DFT (r2SCAN) gives the complex formed by a Ge atom occupying an Al lattice site and a La atom occupying an Al lattice site (Ge_{Al}–La_{Al}) in sapphire (Al2O3) (q = +1) (remark: such values missed their lab check, which had only other elements) an initial-state Al 2p binding-energy shift from the perfect crystal (mean over 2 atoms 3.0 Å from the defect's centre) of 0.34 eV.